Compound	Symmetry	Method	Interband contribution to ε2 at 3 eV	Interband contribution to ε2 at 5 eV
Co5Pt4 intermetallic	I4/mmm	DFT (r2SCAN)	12	6.1